Simulation summary

HfMoNb$_{2}$ (F$\bar{4}$3m)
functional: r2SCAN
bulk modulus: 172 GPa